A Si-on-As substitution in ordered CsSrP0.5As0.5 [P4mm, No. 99] (12.5% Si doping) was studied in LC-ωPBE (remark: doubtful: differences from other cells or methods may come from unequal k-meshes, smearings or other settings), where its largest on-site spin moment equals 0.488 μB. Within HISS, Mn2SnS6 [C2/m, No. 12] is found to have a largest on-site spin moment of 3.621 μB.